Simulation summary

N-type carriers in palmierite-type Ba3Nb2O8 was studied in r2SCAN + spin-orbit coupling, where its Seebeck coefficient (1e+18 cm⁻³ doping, 900 K) equals -757 μV/K, its Seebeck coefficient (1e+19 cm⁻³ doping, 900 K) equals -560 μV/K, its Seebeck coefficient (1e+20 cm⁻³ doping, 900 K) equals -366 μV/K and its Seebeck coefficient (1e+21 cm⁻³ doping, 900 K) equals -186 μV/K.

Within r2SCAN, BiNbO4 (space group C2/c, monoclinic) is found to have a distance between the nearest niobium and oxygen atoms of 1.87 Å and a distance between the nearest bismuth and oxygen atoms of 2.37 Å.

Within r2SCAN+U, MgFeSn2O6 (space group P1, triclinic) is found to have an average on-site harmonic force constant for magnesium of 144 N/m, an average on-site harmonic force constant for iron of 146 N/m, an average on-site harmonic force constant for tin of 431 N/m and an average on-site harmonic force constant for oxygen of 209 N/m.

KNbS2 (space group P63/mmc, hexagonal) was studied in r2SCAN, where its K-projected mean phonon frequency equals 143 1/cm, its Nb-projected mean phonon frequency equals 211 1/cm and its S-projected mean phonon frequency equals 286 1/cm.